Computed values

## rhombohedral Cd2SeTe (11-20) (R3m, no. 160), slab thickness = 9.1 Å
HSE06@PBE results
ionization energy: 6.0 eV

## rhombohedral PbCdTe2 (11-20) (R-3m, no. 166), slab thickness = 9.0 Å
DFT-PBE results
ionization energy: 4.8 eV

## orthorhombic W2S3Te (Pmn21, no. 31), two-dimensional (2D) nanosheet, 3 layers thick
DFT (LDA) results
remark: doubtful
ionization energy: 5.9 eV

## CaGeSi (R3m), (11-20) surface, 9.8 Å film
PBE+D3(BJ) results
ionization energy: 3.3 eV

## HfZrSe4 (C2/m), sheet, 1 layer
r2SCAN+rVV10 results
ionization energy: 5.8 eV

## cubic tin diselenide (SnSe2) (Fd-3m, no. 227), (001) surface, slab thickness = 11.1 Å
DFT-PBE results
ionization energy: 5.7 eV

## wurtzite GaSb (P63mc), (11-20) surface, 8.6 Å film
DFT-HSE06 results
ionization energy: 5.1 eV
measured: GaSb (F-43m): ionisation energy = 4.76 eV

## trigonal Ga2SeS (P3m1, no. 156), two-dimensional (2D) nanosheet, layer count 1
HSE06@PBE results
remark: doubtful
ionization energy: 6.7 eV